Computed values

Crystal & Symmetry & System & Functional & Remark & Result \\
\hline
Zr$_6$PtCd & Pm$\bar{3}$ & - & r²SCAN & - & shear modulus 35 GPa; Young's modulus 96 GPa \\
Mg3ZnSe4 & P-43m & - & HSE & - & calculated band gap 3.25 eV \\
(100) Re$_3$Ni$_2$Ir surface & Pmma & ISPIN = 1 & r²SCAN & - & surface energy 2.81 J/m2 \\
Rb3KPd2Te2O10 & P21/m & - & r²SCAN & - & density 5.55 g/cm³; cohesive energy 3.78 eV/atom \\
ZrAu2 & I4/mmm & - & r²SCAN & the magnetic order is undecided & largest atomic moment 0.22 μB; magnetisation 0.00 T; size of the spin polarisation at Fermi level 0.00 %; lead of parallel spins over the best other order -1 meV per magnetic atom \\
MnMoTeO$_6$ & P2$_1$2$_1$2 & - & r2SCAN+U+rVV10 & - & formation energy -1.74 eV/atom \\
CuSn2S4 & P4332 & - & r2SCAN+rVV10 & - & calculated band gap 0.06 eV \\
Li2ZnSe2 & P-4m2 & - & the study of doping limits (r2SCAN+rVV10, against HSE06's band edges) & - & p-type doping limit above the valence-band top 0.59 eV; n-type doping limit below the conduction-band bottom 0.95 eV; lower doping limit 0.59 eV \\
DyMgCu$_4$ & F$\bar{4}$3m & - & r²SCAN & 4f levels left out & calculated band gap 0.00 eV \\
LiTi$_5$N$_6$ & C2/m & - & r²SCAN & - & density 4.92 g/cm³; energy above competing phases -19 meV/atom; cohesive energy 6.31 eV/atom; states at Fermi level 0.32 per eV per atom \\
Nb4VGe3 & I4/mcm & - & r²SCAN & - & formation energy -0.55 eV/atom \\
Ca$_6$Mg$_{20}$In$_3$ & R$\bar{3}$m & point defect H$_{\mathrm{i}}$ & r²SCAN & - & binding energy of one added H atom 0.53 eV; volume that one added H atom takes up -1.8 Å³; change of the cell's net moment with one H atom added 0.00 μB \\